{"compound": "Mg1 O4 Te1", "space_group": "Pbcn", "system": "temperature: 300", "method": "HSE06", "lattice contribution to the thermal conductivity at 300 K, maximum over all directions (Boltzmann transport, HSE06) [W m⁻¹ K⁻¹]": 9.09, "average lattice thermal conductivity without isotope scattering at 300 K from the Boltzmann transport equation using HSE06 [W m⁻¹ K⁻¹]": 7.00, "Γ_4ph/Γ_total of heat-carrying modes (300 K, BTE, HSE06) [%]": 3.1, "cutoff MFP giving half of the total lattice thermal conductivity at 300 K by the BTE with the HSE06 hybrid functional [nm]": 40.1, "phonon thermal conductivity along a at 300 K from the BTE with HSE06 force constants [W m⁻¹ K⁻¹]": 6.03, "HSE06 phonon thermal conductivity in the b direction at 300 K from Boltzmann transport theory [W m⁻¹ K⁻¹]": 5.52}
{"compound": "ZnTiN2", "space_group": "Pna21", "method": "HSE06", "lattice contribution to the thermal conductivity at 300 K, maximum over all directions (Boltzmann transport, HSE06) [W m⁻¹ K⁻¹]": 25.31}
{"compound": "ZnIn4P4S", "space_group": "R3m", "method": "HSE06", "lattice contribution to the thermal conductivity at 300 K, maximum over all directions (Boltzmann transport, HSE06) [W m⁻¹ K⁻¹]": 11.22}
{"compound": "In5 Pb1 Sb3 Te1", "space_group": "P1", "system": "temperature: 300", "method": "HSE06", "remark": "without scattering by electrons; metallic, and in good metals electrons carry most of the heat; the lattice part leaves out scattering by electrons, so may be too high", "lattice contribution to the thermal conductivity at 300 K, maximum over all directions (Boltzmann transport, HSE06) [W m⁻¹ K⁻¹]": 3.79, "average lattice thermal conductivity without isotope scattering at 300 K from the Boltzmann transport equation using HSE06 [W m⁻¹ K⁻¹]": 3.68, "phonon thermal conductivity along a at 300 K from the BTE with HSE06 force constants [W m⁻¹ K⁻¹]": 3.76, "HSE06 phonon thermal conductivity in the b direction at 300 K from Boltzmann transport theory [W m⁻¹ K⁻¹]": 3.62, "c-axis κl at T = 300 K obtained by solving the BTE at the HSE06 level [W m⁻¹ K⁻¹]": 3.65}